r2SCAN+rVV10 run on GeSbTe3 [R-3, rhombohedral] finished: bulk modulus = 25 GPa
DFT-r2SCAN run on Ti3Ni20P6 [R3m] finished: bulk modulus = 204 GPa
DFT-r2SCAN run on SiTe2 [P21/c] finished: bulk modulus = 10 GPa
r2SCAN+rVV10 run on AgPdMg2GeSb [R3m, rhombohedral] finished: bulk modulus = 80 GPa
r2SCAN+rVV10 run on NaAsSe2 [Cc, monoclinic] finished: bulk modulus = 20 GPa
DFT-r2SCAN run on La2Rh5PdB4 [Pmmm] finished: bulk modulus = 202 GPa
r2SCAN+U run on murdochite-type Cu6PbO8 finished: bulk modulus = 140 GPa
r2SCAN+rVV10 run on Al3CdLiP4 [P-4m2, tetragonal] finished: bulk modulus = 83 GPa